trigonal Cd4HgZnS6 (P3m1, trigonal), neutral Hg on the S site (HgS) (site 5 of 6), supercell of 36 atoms; PBE0 (remark: doubtful: the moment doesn't fit the electron count, so bands are partly filled on this k-mesh); calculated largest gap near EF: 0.949 eV; calculated HOMO-LUMO gap: 0.000 eV; net magnetic moment of the simulation cell (spin only): 1.5 μ_B; maximum site-projected spin moment: 0.170 μ_B
Sr2CoCuP2 (P-6m2); MACE-MPA-0 (machine-learned potential); C44: 31.85 GPa; ν (Hill average): 0.275; isotropic aggregate VP: 5.006 km/s; transverse wave speed cT in a polycrystalline solid: 2.790 km/s; Debye temperature derived from elastic moduli: 337.5 K